Simulation summary

NbRhZr2 [P4/mmm, No. 123] by LDA+SOC → density of states N(E) averaged over approximately E_F ± 0.2 eV 1.028 states/eV per atom, Fermi-surface average of v_F 3.521 10⁵ m/s
Ti4RuPd [P4/mmm] by DFT-HSE06 → density of states N(E) averaged over approximately E_F ± 0.2 eV 0.495 states/eV per atom, shear modulus (VRH average) 84.10 GPa, polycrystalline Young's modulus (Hill) 216.3 GPa, elastic modulus C11 304.7 GPa, elastic modulus C12 95.84 GPa, elastic modulus C13 126.2 GPa
FeNNi2Zn [P4/mmm, No. 123] by DFT-PBEsol → magnetic moment 0.2 Bohr magnetons per atom
Pb3O4 [Pbam], -0.75% biaxial strain in the (100) plane by DFT-HSE06 → calculated bandgap 1.9 eV; vs measured: unstrained Pb3O4 (red lead, P42/mbc): band gap = 2.14 eV
MoNbNi4Si6 [Pm, No. 6] by DFT (LDA) → ΔH_f -0.4 eV atom⁻¹
PRbS3 [Immm, No. 71] by DFT-HSE06 → calculated smallest direct gap 2.749 eV
H6MnNa3 [R-3, No. 148], ε_biax = -1.2% in the (11-20) plane by AM05 → largest local spin magnetic moment μ_spin 2.121 μ_B
In4BSb5 [Imm2], +1% biaxial strain in the (001) plane, other dimensions held by DFT-PBEsol → density of states N(E) averaged over approximately E_F ± 0.2 eV 0.063 states/eV per atom, strain energy per atom 1.965 meV per atom, direction-averaged in-plane stress σ_ip (positive for tension) 1.017 GPa